First-principles data

Crystal, Space group, Theory, Remark, ΔE_mix vs. C2/c Sc2S3 and C2/c Sc2Te3 [meV per atom]
Sc2Te2S, C2/c, WC, doubtful: it includes the strain energy of another functional's geometry, 53.22